Computed values

the reaction MoO(OH)* + H* → MoO* + H2O* on Si-terminated hexagonal MoSi2(10-11) | optB88-vdW//rev-vdW-DF2 (remark: the same calculation in rev-vdW-DF2 missed its lab check; the barrier may be far too high, as the path may not begin at the reactant's lowest pose; only an estimate, as no saddle converged) | E_a relative to separately adsorbed reactants: 2.32 eV
*SiN(CH3)2 → *N(CH3)2 + *Si over W(110) | RPBE//rev-vdW-DF2 (remark: not checked against measurements) | reaction energy at infinite separation of the adsorbed species: 0.22 eV
gas-phase dissociative ionization e⁻ + InH2(OMe) → InH2 + OCH3⁺ (rearranged) + 2 e⁻ | r2SCAN-D4//ωB97X-D3(BJ) (remark: not checked against measurements) | thermodynamic threshold (T = 0 K): 10.55 eV
clean (0001) facet of Ru, bis(ethylcyclopentadienyl)ruthenium adsorbed on a full inhibitor layer of iodoethane (bound by EtI → C2H4* + I* + ½ H2; 2.5 per nm²), less one molecule per cell,, slab cell with a surface area of 1.57 nm² | transition-state theory on optB88-vdW//r2SCAN+rVV10 (remark: not checked against measurements; with estimated vibrations) | molecular desorption activation energy from the local Arrhenius slope at 250 °C: 1.36 eV | log10 k_des (k_des in s⁻¹) for desorption of the intact molecule at 150 °C: 2.3 | log10 k_des (k_des in s⁻¹) for desorption of the intact molecule at 250 °C: 5.4 | log10 k_des (k_des in s⁻¹) for desorption of the intact molecule at 350 °C: 7.5
gas-phase ion-pair formation e⁻ + SiEt(NMe2) → SiEt⁺ + NMe2⁻ + e⁻ | B2GP-PLYP-D3(BJ)//ωB97X-D3(BJ) (remark: not checked against measurements) | thermodynamic threshold (T = 0 K): 10.30 eV
gaseous GaMe(NMe2)2, name: bis(dimethylamido)(methyl)gallium | ωB97X-D3(BJ) | zero-point energy: 5.470 eV
a free-standing (0001) film of 6 cation layers cut from wurtzite (P63mc) AlN, 2×2 cell, with 4 × (Cl⁻ added on the positive face and H⁺ added on the negative face) per 33 Å² cell | r2SCAN+rVV10 (remark: not checked against measurements) | polar displacement at the film center normalized to the bulk value (along the bulk polar direction): 114 % | abs. IP polar displacement, cations vs. anions, film center: 0.000 angstrom | polar displacement Δz (cation minus anion) in the central layers of the slab, toward the positive surface: 0.672 angstrom
Cl dopant at the O site of amorphous In-Zn-O with cation ratio In:Zn = 2:1, 4-fold O site, pre-defect distances 2.07/2.10 Å to Zn and 2.17/2.32 Å to In | HSE06 (relaxed in HSE06) (remark: a learned potential made the glass; not checked against measurements; one site in one model; includes a lasting rearrangement of the glass) | (+/−) level's depth below the conduction band minimum: -1.58 eV
Ba-doped polar orthorhombic ZrO2 (Pca2₁) with Ba on 3.12% of cation sites and charge-compensating vacancies on 1.56% of O sites, (111) film, ε_xx = ε_yy = +1%, single SQS cell (Zr31BaO63) | PBEsol (remark: not checked against measurements) | mean static dielectric constant at fixed strain: 27.8 | out-of-plane static relative permittivity of the film, strain-clamped: 27.1 | ⟨ε_∞⟩: 5.47 | ε_11^S (static, a = long axis): 23.9 | ε_22(0), electronic plus ionic, at fixed strain: 29.7 | clamped static relative permittivity along the polar axis c: 29.7
gas-phase dissociation RhMe(CO)⁻ → Rh(CO) + CH3⁻ | ωB97M-V//ωB97X-D3(BJ) (remark: not checked against measurements) | 0 K dissociation energy: 3.47 eV
bare (101) surface of anatase TiO2, ordered monolayer of the thiol C10H5F17S (R-SH → RS* + H*, R = 1H,1H,2H,2H-perfluorodecyl, H* on a surface anion), 3.45 molecules/nm², 2 per cell | rev-vdW-DF2 (remark: this kind of calculation missed its lab check; such tilts were far too large; protons moved, so the layer isn't quite the equation's product) | average chain tilt angle with respect to the surface normal: 28.5 °
Al1 Cu1 (C2/m, monoclinic), off-center Cl on the Cu site, Cu sublattice 4i, first neighbor Al, first-neighbor distance 2.38 Å, cell choice β = 125° | LAK + defect scattering theory (remark: not checked against measurements; a host atom left its site as it relaxed) | isotropic average of the dilute-limit defect resistivity per at.%: 23.1 μΩ cm per at.%
α-cristobalite SiO2(101) with a single-silanol density of 4.9 × 10^14 cm⁻², etch step (*O)SiF3 + HF(g) → *OH + SiF4(g) (HF breaking the last Si-O back bond; once the site has reacted with 2 HF), A = 1.63 nm² per surface cell | RPBE//r2SCAN+rVV10 (remark: r2SCAN+rVV10 missed its lab check on barriers) | intrinsic barrier from the adsorbed state: 1.48 eV | E_TS relative to the separated reactants: 1.11 eV | reverse barrier from the adsorbed products: 1.34 eV
an isolated pair of neutral Cr and Ru atoms, lowest electronic state found | scalar-relativistic r2SCAN | HOMO level at 2 Å separation: -3.49 eV
freestanding (011)-oriented monoclinic Hf0.5Zr0.5O2 (P21/c) thin film with a thickness of 16 cation layers, interleaved Hf and Zr atomic planes, adsorbate-free | one-shot HSE06 on r2SCAN+rVV10 orbitals and geometries (remark: not checked against measurements; the k-mesh can miss a band edge) | electron affinity (E_vac − bulk E_C), higher-E_vac face: 1.61 eV | χ (bulk CBM, lower-E_vac side): 1.57 eV
bare TiN(100) surface, reaction Ru(chd)(CO)3 → C9H7O3Ru* + H* (by C-H scission, on the surface's metal atoms; Ru(chd)(CO)3 = tricarbonyl(1,3-cyclohexadiene)ruthenium) at a full inhibitor layer of acetylacetone (enol) (bound by Hacac → C5H7O2* + ½ H2; 3.4 per nm²), slab cell with a surface area of 1.78 nm² | r2SCAN+rVV10 (remark: not checked against measurements; from a constrained structure, not a true saddle; its electronic state is in doubt) | transition-state energy relative to the adsorbed state: 5.05 eV